| Compound | Space group | Theory | Energy of mixing ΔE<sub>mix</sub> (reference states: In<sub>2</sub>Ga<sub>2</sub>Se<sub>3</sub>Te and In<sub>2</sub>Al<sub>2</sub>Se<sub>3</sub>Te, both in space group Pm) [meV per atom] |
|---|---|---|---|
| In2AlGaSe3Te | Pm | HSE06+D3(BJ) | -3.529 |